Calculated properties

Q: What does r²SCAN ΔSCF on r²SCAN+rVV10 geometries give for a surface Hf atom (bonded to 5 O and H; 0.9 Å below the adsorbate-free surface's top heavy atom; one of 2 alike) beside reacted GeH4 (split into GeH3 (on O) and H (on Hf)) on bare monoclinic-phase HfO₂ (001) substrate (coverage = 0.95/nm2) (remark: its lab check passed, but had no case like this; the surface is metastable, as it has a lower form; its calibration, in a metal, may not carry over; other products may be lower; less sure for a transition metal in a compound)?
A: The core-level Hf 4f7/2 binding energy (from the vacuum level of the adsorbate-free surface, calibrated to one measured line) is 22.11 eV.